Calculated properties

- orthorhombic Ag3Sn(100) slab, d_slab = 12.2 Å: PBE+D3(BJ) density of states within about 0.2 eV of the Fermi level 0.282 states/eV per atom
- L10 NiZn(110) slab, d_slab = 5.8 Å: LDA (remark: doubtful) density of states within about 0.2 eV of the Fermi level 0.390 states/eV per atom
- orthorhombic Nb1 O8 Ti2 W1(001) slab (#71), d_slab = 10.2 Å: PBEsol density of states within about 0.2 eV of the Fermi level 0.666 states/eV per atom
- AgIn (C2/m), (100) surface, 7.2 Å film: PBEsol density of states within about 0.2 eV of the Fermi level 0.350 states/eV per atom
- TiTaSi2 (Immm): PBE density of states within about 0.2 eV of the Fermi level 0.479 states/eV per atom, mean Fermi velocity 5.422 10⁵ m/s
- orthorhombic Si1 Ti1(010) slab (#65), d_slab = 12.4 Å: PBEsol density of states within about 0.2 eV of the Fermi level 0.675 states/eV per atom
- rhombohedral Bi(0001) slab (#166), d_slab = 7.8 Å: PBE (remark: doubtful) density of states within about 0.2 eV of the Fermi level 0.107 states/eV per atom
- monoclinic Nb2 Ta3 (#12): PBEsol density of states within about 0.2 eV of the Fermi level 1.301 states/eV per atom
- trigonal As3 Cl3 Mn2 P2 (#157), free-standing 2D crystal, number of layers: 1: PBEsol density of states within about 0.2 eV of the Fermi level 0.278 states/eV per atom, spin polarisation near the Fermi level 99.99 %, largest spin moment on one atom 3.695 μB
- 2H-Ag(0001) slab, d_slab = 4.8 Å: SCC-DFTB (tight binding) density of states within about 0.2 eV of the Fermi level 0.345 states/eV per atom
- rock-salt TaC(001) slab, d_slab = 4.4 Å: WC density of states within about 0.2 eV of the Fermi level 0.362 states/eV per atom
- trigonal I1 P1 Pt1 (#156), free-standing 2D crystal, 4-layer stack: PBE+D3(BJ) density of states within about 0.2 eV of the Fermi level 0.373 states/eV per atom